First-principles data

Formula	Space group	Case	Theory	Remark	Ionization potential (IP) [eV]
Pb5S3SeTe	R3m	(11-20) surface, 6.4 Å film	LDA	-	4.76
MoWSe3Te	#26	2D sheet, 1L	optB88-vdW	doubtful	5.41